DFT results

When HfZr2O6 (space group P-3m1) (at 8 GPa) is calculated with GLLB-SC, the hole mass (harmonic mean over directions) is 0.659 m_e.

When rock-salt SrO (space group Fm-3m) (-1% uniaxial strain along [001]) is calculated with DFT-PBEsol, the energy relative to the unstrained cell is 0.984 meV/atom and the uniaxial stress, positive in tension is -1.763 GPa.

When NaYOS (space group Pmm2) is calculated with DFT-PBEsol, the volume is 22.4 Å³/atom.

When an atomically thin sheet of VS2 (+2.4% biaxial strain in its plane) is calculated with DFT (LDA) (remark: doubtful), the energy relative to the unstrained cell is 10.91 meV/atom.

When SnSi4CGe4 (space group R3m) (at 3 GPa) is calculated with DFT (LDA), the change in volume is -3.336 %.

When CuRuCoNi (space group F-43m) is calculated with DFT (r2SCAN), the density of states within about 0.2 eV of the Fermi level is 0.512 states/eV per atom, the mean Fermi velocity is 3.347 10⁵ m/s, the spin polarisation near the Fermi level is -38.11 % and the largest spin moment on one atom is 2.160 μB.

We ran DFT (LDA) on Fe2Co2Pd (space group I4mm) and found that its volume is 11.3 Å³/atom.

We ran DFT-PBE on roquesite (CuInS2) (+1% biaxial strain in the (001) plane) and found that its energy relative to the unstrained cell is 0.761 meV/atom and its mean in-plane stress, positive in tension is 0.665 GPa.

When an atomically thin sheet of GaTe is calculated with DFT-PBE, the mean electron mass is 0.28 m_e.

We ran DFT-PBE on a sheet of MoReSe4 and found that its work function is 4.30 eV.

We ran MEAM (force field) on PtCu (space group P4/mmm) (at 6 GPa) and found that its volume is 13.1 Å³/atom.

We ran DFT-PBEsol on LaBiAl2O6 (space group P42/mcm) (-1% biaxial strain in the (001) plane) and found that its mean electron mass is 0.43 m_e.

When Fe4CoPt2Ni (space group Cm) (-1.5% biaxial strain in the (001) plane) is calculated with DFT-PBEsol, the lattice constant a is 7.974 Å, the lattice constant b is 3.639 Å, the lattice constant c is 7.417 Å, the density is 12.63 g/cm³, the mean distance to the nearest neighbour is 2.485 Å and the shortest distance from Co to its first shell of neighbours is 2.427 Å.

When Li2FeO3 (space group Cmc21) (+2% biaxial strain in the (100) plane, other dimensions held) is calculated with PBEsol0, the calculated band gap is 2.95 eV.

We ran hybrid DFT (HSE06) on K3LiO2 (space group Pn-3m) (at 16 GPa) and found that its calculated band gap is 3.78 eV.

We ran PBE+D3(BJ) on GaAl5P6 (space group Pm) (on the lattice of GaAl5As6) and found that its calculated band gap is 1.77 eV.